Computed values

La2Pd3PtSn2 in P3m1 by r2SCAN meta-GGA -> interband ε_2 at 0.5 eV 50, interband ε_2 at 0.75 eV 23, interband ε_2 at 1 eV 15, interband ε_2 at 1.25 eV 9.7, interband ε_2 at 1.5 eV 7.7, interband ε_2 at 2 eV 7.6
Sr3Zn4Sn4 in Immm by r2SCAN meta-GGA -> interband ε_2 at 0.5 eV 45, interband ε_2 at 0.75 eV 30, interband ε_2 at 1 eV 23, interband ε_2 at 1.25 eV 14, interband ε_2 at 1.5 eV 16, interband ε_2 at 2 eV 16